{"compound": "GaAl₃As₃Sb", "space_group": "P3m1, trigonal", "system": "(112̄0)-oriented surface, film thickness 4.1 Å", "method": "HSE06", "E_vac − E_CBM [eV]": 3.52}
{"compound": "SrIr5Zn7", "space_group": "C2", "system": "Ga substituting for Zn (next to 4 Ir and 6 Zn), 1 in 14", "method": "r2SCAN", "a-axis length [angstrom]": 10.37, "lattice constant b [angstrom]": 8.562, "lattice parameter c [angstrom]": 5.512, "average nearest-neighbor distance at the 10-coordinate dopant site [angstrom]": 2.715, "atomic volume change ΔΩ/Ω0 [%]": 0.133}
{"compound": "CuIn", "space_group": "I4/m, tetragonal", "method": "SevenNet-0 (machine-learned potential)", "remark": "doubtful: it relaxed to a cell whose proportions differ from the given one's by over 8%", "formation energy from the elements [eV atom⁻¹]": 0.06}
{"compound": "SrMgZn₂Ge₂", "space_group": "P3̄m1, trigonal", "system": "(112̄0)-oriented surface, film thickness 6.4 Å", "method": "LDA", "electronic density of states near the Fermi level (within about 0.2 eV) [states/eV per atom]": 0.552}
{"compound": "TiPt₃Se₈", "space_group": "P3̄m1, trigonal", "method": "r2SCAN", "remark": "doubtful: the average over energy may be far from the value at the Fermi level itself, and can even change the other way", "electronic density of states near the Fermi level (within about 0.4 eV) [states/eV per atom]": 0.224}
{"compound": "BaIr₂As₂", "space_group": "I4/mmm, tetragonal", "method": "PET-MAD-S 1.6 (machine-learned potential)", "formation energy from the elements [eV atom⁻¹]": -0.76}
{"compound": "Sc₂Cu₂Hf₂AsS₇", "space_group": "Pmc2₁, orthorhombic", "system": "distant dopant pair", "method": "HSE06", "remark": "doubtful: it includes the strain energy of another functional's geometry", "pair association energy (negative favors association) [eV]": -0.134}
{"compound": "rubidium hexafluorobromate", "space_group": "R3̄m, rhombohedral", "method": "PBEsol", "volume per atom [Å³ per atom]": 16.8}
{"compound": "TiTa₂Nb₂", "space_group": "C2/m, monoclinic", "system": "(110)-oriented surface, film thickness 8.7 Å", "method": "HSE06", "remark": "doubtful: it includes the strain energy of another functional's geometry", "specific surface energy [J/m2]": 2.55}
{"compound": "BaCaAuO₂Cl", "space_group": "P2/m, monoclinic", "method": "HISS", "remark": "doubtful", "effective mass of electrons [m0]": 0.58}
{"compound": "Ca4MgCo3S8", "space_group": "Fmm2", "method": "r2SCAN", "density ρ [g cm⁻³]": 3.225, "average distance from each atom to its closest neighbor [angstrom]": 2.443, "a-axis length [angstrom]": 7.636, "lattice constant b [angstrom]": 9.372, "lattice parameter c [angstrom]": 17.78, "average bond length from Mg to its 5 closest atoms [angstrom]": 2.435}
{"compound": "YbBi2O4I", "space_group": "P4/mmm", "system": "neutral I-on-Yb antisite, 32-atom cell, from the pure elements", "method": "r2SCAN", "remark": "doubtful", "E_f [eV]": 10.21}
{"compound": "Zn2Sn2PAs3", "space_group": "C2", "system": "Si substituting for P, 1 in 4", "method": "LDA", "substitution energy [eV]": 1.23}
{"compound": "Sr₂Zn₂GeSn", "space_group": "P6̄m2, hexagonal", "system": "(112̄0)-oriented surface, film thickness 8.9 Å", "method": "HSE06", "remark": "doubtful: this k-mesh is coarse for a metal", "E_vac − E_CBM [eV]": 3.01}
{"compound": "Ti₂Ru", "space_group": "Cmcm, orthorhombic", "method": "PET-OMAD-S (machine-learned potential)", "volume per atom [Å³ per atom]": 14.8}
{"compound": "perovskite strontium hafnium sulfide", "space_group": "Pnma, orthorhombic", "system": "Pb substituting for Sr, substitution level 1/8", "method": "MACE-MPA-0 (machine-learned potential)", "substitution energy [eV]": 3.65}